Calculated properties

Calculations on the band of the wag of CH2 bonded to two C (one mode per cell) at the reacting site after the step O-H* + Si(nPr)(OMe)3 → O-Si(nPr)(OMe)2* + MeOH on SiO₂(101) (α-cristobalite, 4.9 single silanols/nm²) (1.6 nm² cell) with PBEsol (remark: such values missed their lab check in r2SCAN+rVV10; the product may have lower forms) yield a harmonic wavenumber of 1306 cm-1.